Compound & Symmetry & System & Theory & Remark & Result \\
\hline
CaAl2Si2-type BaMg$_{2}$As$_{2}$ & - & oxygen atom occupying an arsenic lattice site & r2SCAN+rVV10 with HSE06 band edges & - & emission bandwidth at 300 K for hole capture by a center of charge 0 0.31 eV \\
Al$_{4}$B$_{6}$O$_{15}$ & R3, rhombohedral & native oxygen interstitial & r2SCAN with HSE06 band edges & - & emission FWHM at 300 K for electron capture in charge state -1 1.02 eV \\
scheelite-type rubidium metaperiodate & - & interstitial hydrogen atom & r2SCAN with HSE06 band edges & - & emission bandwidth at 300 K for hole capture by a center of charge 0 0.74 eV \\
Ag$_{3}$BiO$_{3}$ & I4$_{1}$, tetragonal & carbon atom occupying an oxygen lattice site, Wyckoff position 8b at (0.04, 0.91, 0.66) & r2SCAN with HSE06 band edges & - & emission bandwidth at 300 K for hole capture by a center of charge -2 0.31 eV \\
B-tantalum(V) oxide & - & interstitial copper atom & HSE06 & further charges may be stable & emission bandwidth at 300 K for hole capture by a center of charge +1 0.72 eV \\
zinc telluride & - & native zinc interstitial & r2SCAN+rVV10 with HSE06 band edges & - & emission bandwidth at 300 K for hole capture by a center of charge 0 0.22 eV \\
ScGa$_{3}$N$_{4}$ & Cm, monoclinic & holmium atom occupying a scandium lattice site & r2SCAN with HSE06 band edges & - & emission FWHM at 300 K for electron capture in charge state +1 0.44 eV \\
β-gallia & C2/m, monoclinic & interstitial cobalt atom & DD-RSH-CAM & further charges may be stable & emission FWHM at 300 K for electron capture in charge state +3 0.77 eV \\
LiMg2RuH7 & P63/mmc & H vacancy, site 2c at 1/3 2/3 0.25 & r2SCAN with HSE06 band edges & further charges may be stable & emission bandwidth at 300 K for hole capture by a center of charge 0 0.65 eV \\
stibnite antimony(III) sulfide & - & antimony-on-sulfur antisite defect, Wyckoff site 4c, atomic coordinates 0.38, 0.25, 0.56 & r2SCAN+rVV10 with HSE06 band edges & - & emission FWHM at 300 K for electron capture in charge state 0 0.34 eV \\
GaAl$_{2}$N$_{3}$ & Cm, monoclinic & carbon atom occupying a nitrogen lattice site, at (0.85, 0, 0.82), Wyckoff 2a & r2SCAN with HSE06 band edges & - & emission FWHM at 300 K for electron capture in charge state 0 0.52 eV \\
K$_{2}$SrP$_{4}$O$_{12}$ & I$\bar{4}$, tetragonal & fluorine atom occupying an oxygen lattice site, Wyckoff position 8g (0.11, 0.69, 0.04) & r2SCAN with HSE06 band edges & - & emission bandwidth at 300 K for hole capture by a center of charge -1 0.97 eV \\
CsTaB2O6 & Pmn21 & Ti on Ta's site & r2SCAN with HSE06 band edges & further charges may be stable & emission FWHM at 300 K for electron capture in charge state 0 0.83 eV \\
BiSnSbO$_{6}$ & P$\bar{3}$1c, trigonal & vacancy on the tin sublattice & r2SCAN with HSE06 band edges & further charges may be stable & emission FWHM at 300 K for electron capture in charge state -3 0.67 eV \\
Na$_{2}$Li(NH$_{2}$)$_{3}$ & P4$_{2}$/m, tetragonal & vacancy on the sodium sublattice, at (0, 0, 0), Wyckoff 2a & r2SCAN with HSE06 band edges & further charges may be stable & emission FWHM at 300 K for electron capture in charge state 0 0.71 eV \\
La$_{5}$O$_{2}$NS$_{4}$ & C2/m, monoclinic & vacancy on the sulfur sublattice, 4i site at (0.34, 0, 0.76) & r2SCAN with HSE06 band edges & further charges may be stable & emission bandwidth at 300 K for hole capture by a center of charge +1 0.43 eV \\
Cd2SnGeP4 & I-4 & Ge vacancy & r2SCAN with HSE06 band edges & - & emission FWHM at 300 K for electron capture in charge state +2 0.39 eV \\
CdZnSe$_{2}$ & P$\bar{4}$m2, tetragonal & selenium-on-zinc antisite defect & r2SCAN+rVV10 with HSE06 band edges & further charges may be stable & emission FWHM at 300 K for electron capture in charge state +1 0.39 eV \\
LaV$_{3}$O$_{9}$ & P2$_{1}$/m, monoclinic & vacancy on the oxygen sublattice, crystallographic site 2e, x/a = 0.07, y/b = 0.25, z/c = 0.35 & r2SCAN with HSE06 band edges & further charges may be stable & emission bandwidth at 300 K for hole capture by a center of charge +1 0.67 eV \\
alpha-strontium metasilicate & - & nitrogen atom occupying an oxygen lattice site, Wyckoff position 8f (0.11, 0.31, 0.75) & r2SCAN with HSE06 band edges & further charges may be stable & emission FWHM at 300 K for electron capture in charge state 0 0.78 eV \\
barium digermanate & Cmce, orthorhombic & vacancy on the germanium sublattice, Wyckoff position 8f (0, -0.0, 0.36) & r2SCAN with HSE06 band edges & - & emission FWHM at 300 K for electron capture in charge state +1 0.71 eV \\
α-quartz-type gallium orthoarsenate & P3$_{1}$21, trigonal & molybdenum atom occupying an arsenic lattice site & r2SCAN with HSE06 band edges & further charges may be stable & emission bandwidth at 300 K for hole capture by a center of charge -1 0.85 eV \\
alpha-V2O5 & Pmmn & C on O's site, site 2a at 0.25 0.25 1.01 & r2SCAN+rVV10 with HSE06 band edges & further charges may be stable & emission bandwidth at 300 K for hole capture by a center of charge +3 0.59 eV \\
MgBeSi$_{2}$P$_{4}$ & I$\bar{4}$, tetragonal & oxygen atom occupying a phosphorus lattice site & r2SCAN with HSE06 band edges & - & emission bandwidth at 300 K for hole capture by a center of charge 0 0.46 eV \\